With r²SCAN, we obtain for MgSnF6 (magnesium hexafluorostannate) in Fm-3m a shear modulus of 41.0 GPa, a Young's modulus of 105 GPa, a Poisson ratio of 0.29, a density of 3.49 g/cm³, a hydrostatic bulk modulus of 82.1 GPa and a universal anisotropy index of 2.6.
With r²SCAN, we obtain for BaZn(CO3)2 in R-3 a shear modulus of 26.7 GPa, a Young's modulus of 72.3 GPa, a Poisson ratio of 0.35, a density of 4.32 g/cm³, a hydrostatic bulk modulus of 70.7 GPa and a universal anisotropy index of 2.5.